Calculated properties

Mo(110), with half a layer of O in threefold hollows (2×1), surface Mo atom (bonded to 2 O and 10 Mo, and to C of the adsorbate; 1.1 Å below the adsorbate-free surface's top heavy atom) beside reacted GaMe3 (split into C2H6Ga (on O) and CH3 (on Mo)), coverage 0.89 per nm² by PBEsol ΔSCF on r2SCAN+rVV10 geometries (remark: its lab check passed, but had no case like this; other products may be lower) => core-level Mo 3d5/2 binding energy (from the Fermi level, calibrated to one measured line) 228.32 eV, core-level Mo 3d5/2 binding-energy shift (relative to the substrate's own line) 0.42 eV